Q: What does PBE+D3(BJ) give for NaCl-type CuI?
A: The avg. Fermi velocity v$_F$ is 3.947 10⁵ m/s and the relative total energy (P-3m1 phase taken as zero) is 164.2 meV per atom.

Task: estimate the DFT (PBE) result for tetragonal AuPd (P4/mmm) (in the AuCu lattice) (remark: doubtful).
Answer: avg. Fermi velocity v$_F$ 4.647 10⁵ m/s

Task: estimate the DFT (PBE) result for TaN (P63/mmc) (remark: doubtful).
Answer: avg. Fermi velocity v$_F$ 5.337 10⁵ m/s

Q: What does DFT (PBEsol) give for Nb2Mo (P-3m1) (remark: doubtful)?
A: The avg. Fermi velocity v$_F$ is 5.578 10⁵ m/s.

Task: estimate the DFT (PBE) result for orthorhombic TiCoCu$_2$ (Pmmm).
Answer: avg. Fermi velocity v$_F$ 3.206 10⁵ m/s, spin polarization P close to the Fermi level -18.34 %, max. atomic spin moment m$_s$ 0.624 μB, polarization-averaged intraband plasma energy 4.089 eV and direction-averaged resistivity scaling figure of merit (ρ$_{0λ}$) 12.65 10⁻¹⁶ Ω m²

Task: estimate the r2SCAN meta-GGA result for rhombohedral CdGePBi (R3m).
Answer: avg. Fermi velocity v$_F$ 9.638 10⁵ m/s

Task: estimate the revPBE result for cubic TiTaRu$_2$ (Fm-3m) (at 12 GPa).
Answer: avg. Fermi velocity v$_F$ 3.574 10⁵ m/s

Task: estimate the DFT-LDA result for L12 Pt$_3$Ag (under biaxial strain of +1.5% in the (110) plane, other dimensions fixed) (remark: doubtful).
Answer: avg. Fermi velocity v$_F$ 3.976 10⁵ m/s

Task: estimate the DFT (PBE) result for hexagonal Pt$_2$SbAs (P-6m2).
Answer: avg. Fermi velocity v$_F$ 6.861 10⁵ m/s

Task: estimate the DFT (PBEsol) result for rhombohedral TlInNP (R3m) (at 3 GPa) (remark: doubtful).
Answer: avg. Fermi velocity v$_F$ 4.034 10⁵ m/s

Q: What does revPBE give for hexagonal TaAs (P6$_3$/mmc) (remark: doubtful)?
A: The avg. Fermi velocity v$_F$ is 3.920 10⁵ m/s.

Task: estimate the LAK result for hcp Cd (P6$_3$/mmc) (remark: doubtful).
Answer: avg. Fermi velocity v$_F$ 13.64 10⁵ m/s

Task: estimate the DFT-LDA result for orthorhombic Ga$_2$AsSb (Pmm2) (in the Al$_2$AsSb lattice) (remark: doubtful).
Answer: avg. Fermi velocity v$_F$ 9.693 10⁵ m/s

Task: estimate the DFT (PBE) result for rhombohedral CuBiO$_2$ (R-3m) (in the NaBiO$_2$ lattice).
Answer: avg. Fermi velocity v$_F$ 2.199 10⁵ m/s

Task: estimate the rev-vdW-DF2 result for PbSnCSe (R3m) (on the lattice of PbSnCS).
Answer: avg. Fermi velocity v$_F$ 3.208 10⁵ m/s

Task: estimate the r2SCAN meta-GGA result for cubic Au$_3$Cu (Pm-3m).
Answer: avg. Fermi velocity v$_F$ 9.584 10⁵ m/s

Q: What does DFT (PBEsol) give for rhombohedral Y$_2$TeSe (R-3m) (remark: doubtful)?
A: The avg. Fermi velocity v$_F$ is 4.721 10⁵ m/s.

Task: estimate the r²SCAN+D4 result for cubic As (Pm-3m) (remark: doubtful).
Answer: avg. Fermi velocity v$_F$ 16.56 10⁵ m/s

Q: What does r2SCAN meta-GGA give for L10 NiCu (biaxial ε$_∥$ = -0.8%, (001) plane)?
A: The avg. Fermi velocity v$_F$ is 3.309 10⁵ m/s, the strain energy is 0.700 meV per atom and the ⟨σ$_∥$⟩ (tension positive) is -1.501 GPa.

Q: What does DFT (PBEsol) give for tetragonal CdTe (I-4m2) (in the HgTe lattice)?
A: The avg. Fermi velocity v$_F$ is 11.72 10⁵ m/s.

Task: estimate the revPBE result for monoclinic Ti$_2$SiGe (C2/m) (biaxial ε$_∥$ = +2%, (001) plane) (remark: doubtful).
Answer: avg. Fermi velocity v$_F$ 3.627 10⁵ m/s

Q: What does DFT (PBE) give for hexagonal InSe (P6$_3$mc) (remark: doubtful)?
A: The avg. Fermi velocity v$_F$ is 4.052 10⁵ m/s.

Task: estimate the WC result for tetragonal NiCu$_2$Ag (P4/mmm) (in the NiCu$_2$Zn lattice) (remark: doubtful).
Answer: avg. Fermi velocity v$_F$ 5.407 10⁵ m/s

Q: What does DFT-LDA give for orthorhombic Cu$_3$Co (Cmmm) (in the Fe$_3$Co lattice)?
A: The avg. Fermi velocity v$_F$ is 3.791 10⁵ m/s, the spin polarization P close to the Fermi level is -49.50 % and the max. atomic spin moment m$_s$ is 1.360 μB.